Calculated properties

Crystal; Symmetry; Functional; Magnetic moment per atom [μB/atom]
BaPtHgIn₂; I4mm; r2SCAN+rVV10; 0.00
MgPtAl; F-43m; r²SCAN; 0.00